monoclinic InTaAs2Cl2 [Pm] ((001) in-plane biaxial strain of -0.8%) was studied in PBE+D3(BJ), where its maximum distance from As to its first-shell neighbors equals 2.668 angstrom and its out-of-plane strain ε⊥ for the (001) orientation equals 0.339 %.

hexagonal OsNBr [P-6m2] was studied in DFT (r2SCAN), where its calculated VBM–CBM gap equals 0.00 eV.